DFT results

Compound	Space group	Method	Remark	Maximum atomic magnetic moment μ_max [μ_B]	net magnetization [T]
Hg₃Cd₈RuTe₈Se₄	Cm	r2SCAN+rVV10	the magnetic order is undecided	2.45	0.06